Simulation summary

1. BaSr (Cmmm): SG4 (remark: without LO-TO splitting) highest Γ-point phonon frequency 90 cm⁻¹
2. TaVGe (P4/nmm, tetragonal): optB88-vdW atomic volume 15.5 Å³/atom
3. 2H-WS2 (P63/mmc), +1% biaxial strain in the (0001) plane: r2SCAN+D3(BJ) lattice parameter along the a axis 3.200 Å, c-axis length 12.35 Å, crystal density 7.516 g/cm³, mean nearest-neighbour (NN) spacing 2.412 Å, shortest W nearest-neighbour distance 2.412 Å, longest W–neighbour distance in the first coordination sphere 2.412 Å; vs observed: unstrained WS2 (2H, P63/mmc): a = 3.154 Å; unstrained WS2 (C7, P63/mmc): density 7.5 g/cm³
4. CdGaAsSe (R3m, rhombohedral): PBEsol atomic volume 25.2 Å³/atom